| Compound | Space group | Method | Result |
|---|---|---|---|
| Zr2Ni | I4/mmm | r2SCAN meta-GGA | middle principal plasma frequency normalised by the highest 0.97; total solar absorptance of a smooth, flat surface 37 %; T_vis (daylight, 200 nm thick film) 0.00 %; −Re(ε)/Im(ε) at a wavelength of 555 nm 0.23; R(555 nm) 59 %; 555 nm reflectivity contrast between light polarizations 6 points |
| DyRuGa3 | Pm-3m, no. 221 | r2SCAN meta-GGA | middle principal plasma frequency normalised by the highest 1; total solar absorptance of a smooth, flat surface 46 %; T_vis (daylight, 10 nm thick film) 20 %; −Re(ε)/Im(ε) at a wavelength of 300 nm 0.00; R(300 nm) 47 %; 300 nm reflectivity contrast between light polarizations 0 points |
| A15 Nb3Ga | - | r2SCAN meta-GGA | middle principal plasma frequency normalised by the highest 1; total solar absorptance of a smooth, flat surface 37 %; T_vis (daylight, 10 nm thick film) 18 %; −Re(ε)/Im(ε) at a wavelength of 633 nm 0.0228; R(633 nm) 61 %; 633 nm reflectivity contrast between light polarizations 0 points |
| Fe2CoB2 | Cmmm, no. 65 | r2SCAN meta-GGA | middle principal plasma frequency normalised by the highest 0.94; total solar absorptance of a smooth, flat surface 42 %; T_vis (daylight, 10 nm thick film) 28 %; −Re(ε)/Im(ε) at a wavelength of 633 nm 0.00; R(633 nm) 46 %; 633 nm reflectivity contrast between light polarizations 0 points |
| Zr2Mo2C3 | C2/m | r2SCAN meta-GGA | middle principal plasma frequency normalised by the highest 0.90; total solar absorptance of a smooth, flat surface 47 %; T_vis (daylight, 200 nm thick film) 0.00 %; −Re(ε)/Im(ε) at a wavelength of 555 nm 0.00; R(555 nm) 52 %; 555 nm reflectivity contrast between light polarizations 10 points |
| Fe13Ge2 | P-1, no. 2 | r2SCAN meta-GGA | middle principal plasma frequency normalised by the highest 0.95; total solar absorptance of a smooth, flat surface 38 %; T_vis (daylight, 200 nm thick film) 0.00 %; −Re(ε)/Im(ε) at a wavelength of 555 nm 0.12; R(555 nm) 54 %; 555 nm reflectivity contrast between light polarizations 2 points |
| La2N | R-3m, no. 166 | r2SCAN meta-GGA | middle principal plasma frequency normalised by the highest 1; total solar absorptance of a smooth, flat surface 48 %; T_vis (daylight, 10 nm thick film) 48 %; −Re(ε)/Im(ε) at a wavelength of 633 nm 0.42; R(633 nm) 58 %; 633 nm reflectivity contrast between light polarizations 3 points |
| CdSn2As2 | R-3m, no. 166 | r²SCAN+rVV10 | middle principal plasma frequency normalised by the highest 1; total solar absorptance of a smooth, flat surface 40 %; T_vis (daylight, 10 nm thick film) 11 %; −Re(ε)/Im(ε) at a wavelength of 633 nm 0.00; R(633 nm) 57 %; 633 nm reflectivity contrast between light polarizations 0 points |